First-principles data

| Formula | System | Method | Remark | Anharmonic wavenumber ν̃_anh (Morse approximation) [cm^-1] |
|---|---|---|---|---|
| α-cristobalite SiO2(101) with 4.9 single silanols per nm² | band of the O-H stretch of hydrogen-bonded OH bonded to Si (one mode per cell) at the reacting site after the step O-H* + Ru(EtCp)(dmpd) → O-Ru(EtCp)* + Hdmpd (dmpd = 2,4-dimethylpentadienyl), 1.6 nm² cell | r2SCAN+rVV10 | such values missed their lab check in r2SCAN+rVV10; the product may have lower forms; rough for a hydrogen-bonded group | 3279 |
| (0001) face of beta-Si$_3$N$_4$ carrying 6.0 NH$_2$ sites and 6.0 NH sites per nm² | band of the antisymmetric N-H stretch of hydrogen-bonded NH2 bonded to Si (one mode per cell) at the reacting site after the step N-H* + Hf(MeCp)2Me(OMe) → N-Hf(MeCp)2(OMe)* + CH4, 1.5 nm² cell | r2SCAN+rVV10 | such values missed their lab check in r2SCAN+rVV10; the product may have lower forms; rough for a hydrogen-bonded group | 3441 |